PET-MAD-S 1.6+D3(BJ) (machine-learned potential) run on Sn2Pt2S5Se3 (space group Pm), neutral Sn vacancy (V(Sn)) (next to 5 S and 1 Se), 24-atom cell, from the pure elements finished: formation energy = 5.38 eV
DFT-HSE06 run on Hf5TaC6 (space group C2/m), (010) facet, 14.6 Å film finished: density of states within about 0.2 eV of the Fermi level = 0.188 states/eV per atom
DFT-r2SCAN run on Ba3Ti2SnO9 (space group Cmm2) finished: lattice constant a = 5.688 Å, lattice constant b = 17.07 Å, lattice constant c = 4.132 Å
v2-sregTM run on Zr4Ru (space group I4/m), (100) facet, 11.7 Å film finished: work function = 3.67 eV
DFT-HSE06 run on Sr2OTe (space group Cmcm), (100) facet, 10.6 Å film finished: mean distance to the nearest neighbour = 2.560 Å, distance between the film's outermost nuclei = 8.789 Å, shortest distance between two atoms = 2.219 Å
DFT-PBEsol run on ScZrPSe (space group R3m), (11-20) facet, 5.5 Å film finished: work function = 3.60 eV
DFT-r2SCAN run on CaLa3Fe4O12 (space group Pm), neutral O vacancy (V(O)) (site 5 of 8), 40-atom cell, from the pure elements finished: formation energy = 3.41 eV
vdW-DF-C09 run on Ca2NiC2 (space group P-3m1), (010) facet, 4.4 Å film (remark: doubtful: it includes the strain energy of another functional's geometry) finished: surface energy = 1.05 J/m²
DFT-HSE06 run on Cs2Ga2As2O (space group C2/m), (110) facet, 3.8 Å film finished: mean distance to the nearest neighbour = 2.421 Å, distance between the film's outermost nuclei = 3.233 Å, shortest distance between two atoms = 1.825 Å
SOGGA run on ordered Ba0.5Sr0.5Zn (space group R3m), neutral Ba-on-Sr antisite defect (Ba(Sr)), 28-atom cell finished: density of states within about 0.4 eV of the Fermi level = 0.992 states/eV per atom
DFT-PBEsol run on Ca3Zn (space group Pnma) finished: volume = 32.8 Å³ per atom
DFT (LDA) run on Ca5Zn3 (space group Fmmm), Cu substituting for Zn (8-fold site), 1 in 12 finished: density of states within about 0.4 eV of the Fermi level = 0.906 states/eV per atom
optB88-vdW run on TiW6 (space group R-3), (11-20) surface, 5.9 Å film finished: work function = 4.32 eV
DFT-HSE06 run on AgCu4 (space group P4/nmm), (001) facet, 17.1 Å film (remark: doubtful) finished: work function = 4.38 eV
PET-OMAD-S (machine-learned potential) run on TaPt2Pd (space group Pmmn) finished: bulk modulus = 257 GPa
DFT-r2SCAN run on HfTiSi (space group Pnma) finished: lattice constant a = 6.846 Å, lattice constant b = 3.719 Å, lattice constant c = 8.108 Å, density = 8.188 g/cm³, mean distance to the nearest neighbour = 2.636 Å, shortest distance between two atoms = 2.572 Å
DFT (LDA) run on ordered YGa0.75Al0.25 (space group Pmm2), neutral Y vacancy (V(Y)) (next to 2 Al and 5 Ga), 32-atom cell (remark: doubtful: the average over energy may be far from the value at the Fermi level itself, and can even change the other way) finished: density of states within about 0.4 eV of the Fermi level = 0.904 states/eV per atom
DFT-r2SCAN run on TiRu4Ge3 (space group I4/mmm), Mn-on-Ti substitution (Mn(Ti)), 1 in 4 finished: lattice constant a = 4.258 Å, lattice constant c = 12.04 Å, mean distance from the doped site to its 8 nearest neighbours = 2.624 Å, change in volume per atom = -0.356 %
vdW-DF2 run on Ni2AgTe3 (space group P-3m1), S substituting for Te, 1 in 18 finished: density of states within about 0.4 eV of the Fermi level = 0.371 states/eV per atom
DFT-PBEsol run on YSc4CuS8 (space group R3m), neutral S vacancy (V(S)) (next to 4 Sc), 28-atom cell, from the pure elements finished: formation energy = 4.40 eV
PET-OMAD-S (machine-learned potential) run on Cu2ZrS3 (space group C2/m) finished: elastic Debye temperature = 269.0 K
DFT-r2SCAN run on Ti4Ru2NiPtBi4 (space group I-4) finished: volume = 20.0 Å³ per atom
HSE12s run on Sr5Al5Sn (space group P-6m2) (remark: doubtful) finished: density of states within about 0.4 eV of the Fermi level = 0.326 states/eV per atom
DFT-PBEsol run on La2Ir2Pt2P3 (space group I-4m2), (100) facet, 8.2 Å film finished: surface energy = 1.63 J/m²
DFT (LDA) run on ordered Rb0.8K0.2I (space group I4/mmm) finished: mean electron effective mass = 0.32 electron masses
PET-OMat-S (machine-learned potential) run on Ta3W4Cr (space group P4/mmm) (remark: without LO-TO splitting) finished: highest zone-center phonon frequency = 299 cm⁻¹
DFT-HSE06 run on Na3Ca3InP4 (space group P63mc), neutral P vacancy (V(P)) (4-fold site), 44-atom cell, from the pure elements (remark: doubtful: it includes the strain energy of another functional's geometry) finished: formation energy = 3.38 eV
DFT-r2SCAN run on La3Al2Sn2 (space group Immm), (100) surface, 6.6 Å film finished: theoretical band gap = 0.00 eV
BEEF-vdW run on TaVO5 (space group Pnma), Ge-on-O substitution (Ge(O)) (site 3 of 4), 1 in 20 finished: theoretical gap between filled and empty levels = 0.000 eV
DFT-HSE06 run on BaCu2Al (space group R-3m), (10-10) facet, 6.2 Å film finished: work function = 2.95 eV
HISS run on Zr4FeGa (space group P4/mcc), (110) surface, 13.7 Å film finished: theoretical band gap = 0.00 eV
DFT-r2SCAN run on ZrTiMn4, (10-10) film, about 12 Å thick finished: density of states within about 0.2 eV of the Fermi level = 1.087 states/eV per atom